{"formula": "Cs4Pb4Sn5 intermetallic", "sg": "I4mm", "xc": "mBJ", "calculated Tran–Blaha modified Becke–Johnson (TB-mBJ) electronic band gap [eV]": 1.63}